* free-standing rutile (P42/mnm) SnO2(110) slab with 6 cation layers, (2×1) slab cell, clean, 1 Zn-for-Sn substitution and 1 V_O per 43 Å² surface unit cell, dopants at the slab centre: r2SCAN+rVV10 (remark: not checked against measurements) average effective coordination number of Zn 5.0, average nearest-neighbor bond length of Zn 2.013 angstrom, ⟨q_Bader⟩ of Zn 1.37 e, shortest Zn–vacancy distance d(Zn–V_O) 2.22 angstrom, average bond vector change in regions remote from the dopants 0.04 angstrom